Calculated properties

compound; symmetry; functional; remark; result
P41212 TeO2(101) on P4/nmm LaOBr(001); -; r2SCAN+rVV10 with HSE06 band edges; -; "valence band offset (film relative to the substrate) 0.607 eV; conduction band offset (film relative to the substrate) -0.292 eV"
η′-Cu₆Sn₅(001)/cubic SrO(100) interface; -; r2SCAN+rVV10; -; "d_min (film–substrate) 1.95 Å; interface dipole 2.56 eV"
Zr(0001)/ThO₂(110) stack; -; r2SCAN+rVV10; this method failed a lab check: a work of adhesion's change between two substrates; "work of interfacial separation per unit area 1.68 J m-2; metal–substrate work of adhesion W_a (not exceeding 2σ_metal) 1.68 J m-2; wetting angle θ 97.9 deg"
Cr(110)/ML α-In₂Se₃ (octahedral In down); -; r2SCAN+rVV10; the sheet didn't stay whole; "unrelaxed work of adhesion 5.86 J m-2; vertical separation d_z at the interface 1.85 Å; WF of the contact 5.01 eV; change in vacuum level upon adsorption of the 2D material -0.367 eV"
hexagonal ZnO(0001)A/trigonal Ho₂O₂Se(0001) interface; -; r2SCAN+rVV10; -; "interface separation energy 2.06 J m-2; d_min (film–substrate) 2.00 Å; interface dipole 1.07 eV"
orthorhombic MoO₃(100)/cubic ScNiSb(100) heterostructure; -; r2SCAN+rVV10 with HSE06 band edges; -; "valence band offset (film relative to the substrate) -2.79 eV; conduction band offset (film relative to the substrate) 0.0513 eV"
Ni(100)/ML MoS₂; -; r2SCAN+rVV10; -; "unrelaxed work of adhesion 1.91 J m-2; vertical separation d_z at the interface 1.95 Å; WF of the contact 5.06 eV; change in vacuum level upon adsorption of the 2D material -0.112 eV"
In₀.₁₂₅Ga₀.₈₇₅As/Al₀.₅₆₂₅Ga₀.₄₃₇₅As heterojunction grown on AlAs₀.₉₃₇₅P₀.₀₆₂₅(001); -; HSE06 + SOC; -; "conduction band offset (second layer relative to the first layer) 0.493 eV; valence band offset (first layer relative to the second layer) 0.378 eV; calculated bandgap of the first layer 1.09 eV; calculated bandgap of the second layer 1.96 eV"
HfTi₄N₄; C2/m, no. 12; r²SCAN; -; "D_calc 7.11 g/cm3; formation energy ΔE_cp relative to the most competing phases 53 meV per atom; atomization energy per atom 6.68 eV per atom; D(E_F) 0.57 per eV per atom"
monolayer WTeS stacked on monolayer Mo₀.₂₅W₀.₇₅Te₂; -; r2SCAN+rVV10; -; "E_b 17.8 meV/Å^2; interfacial distance 3.60 Å; interface dipole 0.135 eV"
cubic NaBr(100)/monoclinic Li₃TaO₄(001) heterostructure; -; r2SCAN+rVV10 with HSE06 band edges; -; "valence band offset (film relative to the substrate) 0.983 eV; conduction band offset (film relative to the substrate) 0.163 eV"
monolayer Mg(OH)₂ stacked on monolayer GaGeTe; -; r2SCAN+rVV10 with HSE06 band edges; this method failed a lab check: barrier for holes; valence band offset (bottom layer relative to the top layer) 0.390 eV
Pnma Sr2Si(100) on P42/mnm MgTa2O6(101); -; r2SCAN+rVV10; -; "interface separation energy 1.03 J m-2; d_min (film–substrate) 2.38 Å; interface dipole -1.49 eV"
cubic InP(110)/rock-salt LiF(100) interface; -; r2SCAN+rVV10; -; "interface separation energy 0.205 J m-2; d_min (film–substrate) 2.59 Å; interface dipole 0.956 eV"
trigonal Ag₂BaS₂(101̄1)/α-Mg₃Sb₂(011̄1) interface, lattice match 2; -; r2SCAN+rVV10; -; "interface separation energy 0.600 J m-2; d_min (film–substrate) 2.48 Å; interface dipole -1.52 eV"
tetragonal CuGaS₂(101)/cubic La₂O₃(110) heterostructure; -; r2SCAN+rVV10 with HSE06 band edges; -; "valence band offset (film relative to the substrate) 1.24 eV; conduction band offset (film relative to the substrate) -1.49 eV"